According to HSE06 hybrid DFT, Si on Hf's site next to a vacancy of Hf in HfO2 in Pca21 (remark: Si_Hf–v_Hf(-4) may not be converged) has a metastable (−3/−4) thermodynamic transition level above the valence band edge of 1.61 eV and a metastable (−3/−4) thermodynamic transition level below the conduction band edge of 4.47 eV.